{"formula": "Ti₅VPd₃", "sg": "Fmm2, #42", "xc": "HSEsol", "remark": "doubtful: it includes the strain energy of another functional's geometry", "energy of mixing ΔE_mix (reference states: Ti₂Pd and V₂Pd, both in space group I4/mmm) [meV/atom]": 6.644}